Q: What does r2SCAN give for a (11-20)-oriented surface of hexagonal Pt2Zn4AlSi [P-6m2, No. 187] (thickness t = 10.4 Å)?
A: The calculated bandgap energy is 0.00 eV.

Task: estimate the HISS result for the (100) surface of YAgS2 [C2] (16.6 Å film).
Answer: calculated bandgap energy 2.88 eV

Q: What does r2SCAN give for a (110)-oriented surface of cubic InNiSb [F-43m, No. 216] (thickness t = 6.6 Å)?
A: The calculated bandgap energy is 0.00 eV.

Task: estimate the HSE06 result for a (001)-oriented surface of low-temperature orthorhombic sodium cyanide [Pmmn, No. 59] (thickness t = 4.9 Å).
Answer: calculated bandgap energy 6.41 eV